With r2SCAN+rVV10, we obtain for Li₂MgZrO₄ (I-4m2) a formation energy of -2.99 eV per atom.